Calculated properties

MgPt2Ga (P6_3/mmc), neutral native platinum interstitial, 32-atom cell, from the pure elements; SCAN (remark: doubtful: it includes the strain energy of another functional's geometry); defect formation enthalpy ΔHf -1.11 eV
Ge3Si8C (P3m1), tin substituting for silicon (site 5 of 8), 1 in 32; r²SCAN+SOC (remark: doubtful: it includes the strain energy of another functional's geometry); substitutional energy 0.94 eV